First-principles data

nickel monosilicide (NiSi) in #62, vacancy-mediated hafnium diffusion, Ni-substitutional, in a pair with V_Ni, axes chosen so that c > a > b, rich limits at Δμ$_{i}$ = 0 or zero vacancy formation energy, whichever is reached first, without other compounds by PBEsol on r²SCAN geometries (remark: the same calculation in r2SCAN missed its lab check; an upper bound; diffusion in real samples may be far faster) => activation energy of diffusion with equilibrium vacancies, Ni-rich 3.49 eV, activation energy of diffusion with equilibrium vacancies, Si-rich 2.31 eV
niobium nitride (NbN) in #187, vacancy-mediated antimony diffusion, N sublattice, paired with V_N, rich limits at the elemental references or the onset of spontaneous vacancy formation, other compounds not considered by RPBE on r²SCAN geometries (remark: the same calculation in r2SCAN missed its lab check; a structure wasn't relaxed in its final electronic state; diffusion in real samples may be far faster) => activation energy of diffusion with equilibrium vacancies, Nb-rich 5.17 eV, activation energy of diffusion with equilibrium vacancies, N-rich 7.08 eV
vanadium nitride (VN) in #187, vacancy-mediated germanium diffusion, N sublattice, paired with V_N, rich limits at the elemental references or the onset of spontaneous vacancy formation, other compounds not considered by optB86b-vdW on r²SCAN geometries (remark: the same calculation in r2SCAN missed its lab check; a structure wasn't relaxed in its final electronic state; diffusion in real samples may be far faster) => activation energy of diffusion with equilibrium vacancies, V-rich 4.25 eV, activation energy of diffusion with equilibrium vacancies, N-rich 6.99 eV
RuSi in Pm-3m, Rh migration by the vacancy mechanism, on Ru's site, paired with a vacancy of Ru, rich limits set by the pure elements or spontaneous vacancies, ignoring other compounds by PBEsol on r²SCAN geometries (remark: the same calculation in r2SCAN missed its lab check; an upper bound; sensitive to the numerical settings; diffusion in real samples may be far faster) => activation energy of diffusion with equilibrium vacancies, Ru-rich 5.40 eV, activation energy of diffusion with equilibrium vacancies, Si-rich 4.48 eV
Mo2C in Pbcn, Li migration by the vacancy mechanism, on Mo's site, paired with a vacancy of Mo, axes a < c < b, rich limits set by the pure elements or spontaneous vacancies, ignoring other compounds by optB86b-vdW on r²SCAN geometries (remark: the same calculation in r2SCAN missed its lab check; diffusion in real samples may be far faster) => activation energy of diffusion with equilibrium vacancies, Mo-rich 5.36 eV, activation energy of diffusion with equilibrium vacancies, C-rich 5.08 eV
zirconium diboride (ZrB$_{2}$) in #191, vacancy-mediated platinum diffusion, Zr sublattice, paired with V_Zr, rich limits at the elemental references or the onset of spontaneous vacancy formation, other compounds not considered by r2SCAN meta-GGA (remark: this method missed its lab check; may not be converged with the cell's size; an upper bound; diffusion in real samples may be far faster) => activation energy of diffusion with equilibrium vacancies, Zr-rich 9.22 eV, activation energy of diffusion with equilibrium vacancies, B-rich 6.02 eV
pentatitanium trisilicide (Ti$_{5}$Si$_{3}$) in #193, vacancy-mediated bismuth diffusion, Ti sublattice, paired with V_Ti, rich limits at the elemental references or the onset of spontaneous vacancy formation, other compounds not considered by PBEsol on r²SCAN geometries (remark: the same calculation in r2SCAN missed its lab check; diffusion in real samples may be far faster) => activation energy of diffusion with equilibrium vacancies, Ti-rich 5.08 eV, activation energy of diffusion with equilibrium vacancies, Si-rich 3.73 eV